Calculated properties

| crystal | system | functional | remark | harmonic wavenumber (intensity-weighted mean) [cm-1] | harmonic wavenumber with D in place of H [cm-1] |
|---|---|---|---|---|---|
| Si(100)-(2×1):H with one H bonded to each Si of every dimer | band of the rock of CH3 bonded to N (mixed with the antisymmetric N-C stretch of CH3 bonded to N; the 3rd highest in wavenumber of 3 such; 2 modes per cell) at the reacting site after the step Si-H* + Mo(NtBu)2(NMe2)2 → Si-Mo(NtBu)2(NMe2)* + HNMe2, 1.2 nm² per periodic cell | r2SCAN+rVV10 | the product may have lower forms | 1064 | 825 |